Computed values

Be4 Hg1 S2 Te3 in R3m, no. 160 / DFT (PBEsol) / volume 20.8 Å³/atom
Mg2 Se1 Te1 in I$\bar{4}$2d, no. 122, biaxially strained by +0.75% in the (100) plane / r2SCAN meta-GGA / volume 29.9 Å³/atom
spinel zinc gallium oxide in Fd$\bar{3}$m, no. 227, uniaxial [110] strain of +1.5% / HSE06 hybrid DFT / density 6.128 g/cm³ / mean distance to the nearest neighbour 1.979 Å / shortest distance from Ga to its first shell of neighbours 1.980 Å / longest distance from Ga to its first shell of neighbours 2.002 Å / mean transverse strain -0.438 %; vs observed: unstrained ZnGa2O4 (Fd-3m): density 6.1544 g/cm³
Fr1 I6 In1 Lu1 Rb1 in F$\bar{4}$3m, no. 216 / DFT-LDA (remark: doubtful: it includes the strain energy of another functional's geometry) / energy of mixing from Fr2LuInI6 and Rb2LuInI6 in the Fm-3m structure -0.024 meV/atom
CaInAlCl6 in P312 / DFT-LDA / mean electron mass 0.79 m_e
A15 V3Ga in Pm-3n / AM05 / energy of formation -0.22 eV/atom
I2 Li4 O1 in I4/mmm, no. 139 / DD-r2SCANH / computed band gap 6.73 eV
C1 N2 Nb2 Ti1 in Amm2, no. 38 / HSE06 hybrid DFT (remark: doubtful: it includes the strain energy of another functional's geometry) / energy of formation -0.94 eV/atom